We ran DD-RSH-CAM on a silver atom occupying a tin lattice site (Ag_{Sn}) in rutile SnO2 and found that its 300 K emission peak width (FWHM) for capture of a CBM electron by the 0 charge state is 0.69 eV.
When a cerium atom occupying a zirconium lattice site (Ce_{Zr}) in tetragonal ZrO2 is calculated with HSE (remark: not checked against measurements), the emission FWHM at 300 K for hole capture in charge state -1 is 0.68 eV.
When a lanthanum atom occupying an yttrium lattice site (La_{Y}) in YAl3N4 (yttrium aluminum nitride) (No. 8) (an ordered alloy) is calculated with HSE, the 300 K emission peak width (FWHM) for capture of a CBM electron by the +1 charge state is 0.61 eV.
When Sb on Be's site in wurtzite BeO (P63mc) is calculated with HSE, the emission FWHM at 300 K for hole capture in charge state 0 is 0.86 eV.
When a platinum atom occupying a silicon lattice site (Pt_{Si}) in quartz (SiO2) (No. 154) is calculated with DD-RSH-CAM, the 300 K emission peak width (FWHM) for capture of a CBM electron by the 0 charge state is 0.86 eV.
When a tungsten interstitial defect (W_{i}) in h-BN (No. 194) is calculated with DD-RSH-CAM (remark: a lower state may be missing; this method missed its lab check on levels), the emission FWHM at 300 K for hole capture in charge state 0 is 0.48 eV.
When Pb on Zn's site in Zn2SnO4 (P4122) (on the 4c site with 4 O neighbours at a mean 1.99 Å) is calculated with DD-RSH-CAM, the emission FWHM at 300 K for hole capture in charge state +1 is 0.71 eV.
When a nickel interstitial defect (Ni_{i}) in sinoite (Si2ON2) is calculated with DD-RSH-CAM (remark: a lower state may be missing; this method missed its lab check on levels), the 300 K emission peak width (FWHM) for capture of a CBM electron by the +2 charge state is 0.65 eV.
When a germanium atom occupying a gallium lattice site (Ge_{Ga}) in CuAu-ordered GaAlAs2 (No. 115) (an ordered alloy) is calculated with DD-RSH-CAM (remark: not converged with the cell's size; a lower state may be missing; a charge may not be stable; this method missed its lab check on levels), the emission FWHM at 300 K for hole capture in charge state 0 is 0.26 eV.
When a sulfur atom occupying an antimony lattice site (S_{Sb}) in AlSb (aluminum antimonide) (No. 216) is calculated with HSE (remark: this method missed its lab check on levels), the emission FWHM at 300 K for hole capture in charge state 0 is 0.19 eV.
When Bi on In's site in bixbyite In2O3 (Ia-3) (on the 24d site with 6 O neighbours at a mean 2.19 Å) is calculated with HSE (remark: a charge may not be stable), the emission FWHM at 300 K for hole capture in charge state +1 is 0.63 eV.
We ran DD-RSH-CAM on a vanadium atom occupying a germanium lattice site in cristobalite-like GeSe2 (No. 122) (remark: this method missed its lab check on levels) and found that its 300 K emission peak width (FWHM) for capture of a CBM electron by the 0 charge state is 0.36 eV.
When a germanium atom occupying a carbon lattice site (Ge_{C}) in Si2CN4 (No. 41) is calculated with HSE, the 300 K emission peak width (FWHM) for capture of a CBM electron by the 0 charge state is 0.86 eV.
We ran DD-RSH-CAM on Sr on Si's site in beta-Si3N4 (P63/m) (remark: a charge may not be stable) and found that its 300 K emission peak width (FWHM) for capture of a CBM electron by the -1 charge state is 0.76 eV.
We ran DD-RSH-CAM on N on O's site in MgO (Fm-3m) (remark: this method missed its lab check on levels) and found that its 300 K emission peak width (FWHM) for capture of a CBM electron by the 0 charge state is 0.80 eV.
We ran HSE on a hafnium atom occupying a scandium lattice site (Hf_{Sc}) in ScAl7N8 (scandium aluminum nitride) (No. 8) (an ordered alloy) (remark: this method missed its lab check on levels) and found that its emission FWHM at 300 K for hole capture in charge state 0 is 0.72 eV.
We ran HSE on a carbon atom occupying an aluminum lattice site (C_{Al}) in zincblende AlP (No. 216) (remark: a lower state may be missing; this method missed its lab check on levels) and found that its emission FWHM at 300 K for hole capture in charge state 0 is 0.29 eV.
When Co on Mg's site in MgAl2O4 spinel (Fd-3m) is calculated with DD-RSH-CAM (remark: this method missed its lab check on levels), the 300 K emission peak width (FWHM) for capture of a CBM electron by the +1 charge state is 0.87 eV.
When iron at a substitutional site (Fe_{C}) in diamond (C) is calculated with HSE (remark: this method missed its lab check on levels), the emission FWHM at 300 K for hole capture in charge state -1 is 0.42 eV.
When a ruthenium interstitial defect (Ru_{i}) in hafnon (HfSiO4) is calculated with HSE (remark: a lower state may be missing; this method missed its lab check on levels), the emission FWHM at 300 K for hole capture in charge state +1 is 0.86 eV.
When Y on Li's site in ferroelectric LiNbO3 (R3c) is calculated with DD-RSH-CAM, the emission FWHM at 300 K for hole capture in charge state +1 is 0.65 eV.
When a manganese atom occupying a silicon lattice site (Mn_{Si}) in 3C-SiC (No. 216) is calculated with DD-RSH-CAM (remark: this method missed its lab check on levels), the 300 K emission peak width (FWHM) for capture of a CBM electron by the +1 charge state is 0.36 eV.
We ran DD-RSH-CAM on a boron atom occupying an yttrium lattice site (B_{Y}) in YAG (Y3Al5O12) and found that its 300 K emission peak width (FWHM) for capture of a CBM electron by the +1 charge state is 0.84 eV.
We ran DD-RSH-CAM on a germanium atom occupying a gallium lattice site (Ge_{Ga}) in zincblende GaP (remark: a lower state may be missing; a charge may not be stable; this method missed its lab check on levels) and found that its emission FWHM at 300 K for hole capture in charge state 0 is 0.30 eV.